## 4H-SiC (P63mc), P on C's site next to Sc on Si's site, 4H polytype, charge 0, C3v symmetry, atom: the defect's P, with 3 Si and 1 Sc as neighbours
r²SCAN results
maximum eigenvalue of the atom's 3×3 on-site Hessian block (all other atoms frozen): 24.5 eV/Å²
on-site IFC (intermediate axis, other atoms fixed): 24.3 eV/Å²
minimum principal value of the onsite force-constant tensor Φii (all other atoms clamped): 21.7 eV/Å²

## wurtzite AlN (P63mc), Si on Al's site next to Zr on Al's site, charge +1, C1 symmetry, atom: the defect's Si, with 4 N as neighbours
r²SCAN results
maximum eigenvalue of the atom's 3×3 on-site Hessian block (all other atoms frozen): 35.1 eV/Å²
on-site IFC (intermediate axis, other atoms fixed): 31.6 eV/Å²
minimum principal value of the onsite force-constant tensor Φii (all other atoms clamped): 29.1 eV/Å²